First-principles data

When Al on Hf's site near the interface of amorphous HfO2 on amorphous Al2O3 (5.5 Å into the amorphous HfO2 from interface 2, at a site bonded to 6 O) is calculated with hybrid DFT (HSE06) (remark: one site in one model), the spin-only total magnetic moment of the supercell, charge state -1 is 0.00 μB, the Al–O bond length, the shortest bond of the Al atom, in charge state -1 is 1.833 Å and the q_IAO(Al), charge state -1 is 1.17 e.